| crystal | space group | method | share of the positive part of the expansion at 300 K that modes with a negative Grüneisen parameter cancel, by r2SCAN [%] | mean linear thermal expansion at 300 K in the full quasi-harmonic approximation by r2SCAN [10⁻⁶/K] | experiment |
|---|---|---|---|---|---|
| cubic Ga₅La₃O₁₂ | Ia-3d | r2SCAN | 0.00 | 7.4 | - |
| beta-HfMo2O8 | C2/c | r2SCAN | 5 | 6.8 | HfMo2O8 (trigonal, P-31c): linear thermal expansion coefficient 90.1 10⁻⁶/K (along c, 298 to 473 K) |